formula & space group & case & functional & remark & result \\
\hline
r-boron nitride & - & O-on-N substitution, 1 in every 32 substituted & HSE06 & doubtful & net spin magnetisation per cell 0.250 μ_B; highest spin moment of any atom 0.015 μ_B \\
Ti5Co & P63/mmc & (10-10) surface, 9.4 Å film & r2SCAN & - & surface energy 1.83 J/m² \\
2H-cuprous aluminate & - & Te-on-Al substitution, 1 in every 8 substituted & r2SCAN+rVV10 & - & calculated largest eigenvalue gap in the neighborhood of the Fermi level 1.501 eV; calculated energy gap between occupied and unoccupied states 0.000 eV \\
monoclinic ordered Ga0.875Al0.125P0.875As0.125 & Cm, No. 8 & neutral P monovacancy (site 5 of 7), 32-atom cell, chemical potentials of the pure elements & MACE-MPA-0 (machine-learned potential) & - & ΔEf 2.69 eV \\
rhombohedral Ba2TlNbO6 & R-3, No. 148 & Sr-on-Ba substitution, 1 in every 8 substituted & r2SCAN & - & calculated largest eigenvalue gap in the neighborhood of the Fermi level 2.649 eV; calculated energy gap between occupied and unoccupied states 2.649 eV \\
MgIn2SeSTe2 & P1 & - & PBEsol & - & CBM effective mass 0.15 mₑ \\
trigonal In5GaAs4Sb2 & P3m1, No. 156 & Si-on-As substitution (site 1 of 4), 1 in every 12 substituted & LDA & doubtful: it includes the strain energy of another functional's geometry & substitution energy E_sub 1.26 eV \\
tetragonal ordered Sc4FeIn0.5Ga2.5 & I4/mmm, No. 139 & - & r2SCAN & - & DOS within ~0.4 eV of EF 0.406 states/eV per atom \\
orthorhombic ordered Hf0.5Zr1.5N (010) & Amm2, No. 38 & t_film = 15.2 Å & r2SCAN & - & electron work function 3.31 eV \\
monoclinic MgMn2Cl6 & C2/m, No. 12 & - & r2SCAN+rVV10 & not the ground state & cell parameter a 15.71 angstrom; cell length b 3.653 angstrom; lattice constant c 7.192 angstrom \\
triclinic Sc6P2As3Sb & P-1, No. 2 & Si-on-As substitution (site 1 of 2), 1 in every 9 substituted & HSE06 & - & DOS within ~0.4 eV of EF 0.121 states/eV per atom \\
tetragonal Li2CdSiS4 & I-4, No. 82 & - & HISS & - & CBM effective mass 0.37 mₑ \\
B11 TiAu & - & Ge-on-Ti substitution, 1 in every 16 substituted & SevenNet-0 (machine-learned potential) & - & substitution energy E_sub 0.76 eV \\
rock-salt ScS & Fm-3m & Nb substituting for Sc, 1 in 16 & r2SCAN+rVV10 & doubtful & substitution energy E_sub 2.89 eV \\
Zr3RuLiZn & I4/mmm & - & PET-OMAD-S (machine-learned potential) & - & S-wave velocity of the polycrystalline material 2.354 km s⁻¹; Debye temperature derived from elastic moduli 302.7 K \\
trigonal Eu2O2S (10-11) & P-3m1, No. 164 & t_film = 11.9 Å & r2SCAN & - & magnetization M 2.40 Bohr magnetons per atom \\